{"compound": "NaSiBO4", "space_group": "I-4", "method": "r2SCAN", "formation energy with respect to competing phases [meV per atom]": 7}